Simulation summary

Within HSE06+D3, BiAg₄Sb₃O₄S₄ in I4mm, tetragonal (remark: doubtful: the cell and its end members may not have kept one structure) is found to have a mixing enthalpy with respect to P4/nmm AgBiOS and P4/nmm AgSbOS of -7.919 meV/atom.